Simulation summary

- YAgSn in P-62m: r2SCAN bulk modulus 78 GPa
- Mo2RhPt5 in Amm2: r2SCAN Re(ε) at 633 nm 3.3, Im(ε) at 633 nm 39
- C11H13NO in P2_1: r2SCAN+rVV10 C11 18.1 GPa, C12 9.7 GPa, C13 10.4 GPa, C22 13.5 GPa, C23 9.3 GPa, C33 19.6 GPa
- C14H12Br2CdN4S2 in P-1: r2SCAN+rVV10 principal component of the electric field gradient at the cadmium site 4.40 ×10²¹ V/m², EFG asymmetry parameter η at the Cd site 0.64